Calculated properties

Formula & Space group & System & Theory & Quadrupole coupling eQVzz/h of ¹¹B [MHz] & Net spin on the atom (in its Voronoi cell) [electrons] \\
\hline
h-BN & P63/mmc & B on N's site next to Mg on B's site, at the measured lattice, charge +2, spin 1/2, about Cs symmetry, nucleus: B with 3 N at 1.43 to 1.54 Å, 2.45 Å from the atom with the most spin & r2SCAN on HSE06 geometries & 3.61 & 0.033 \\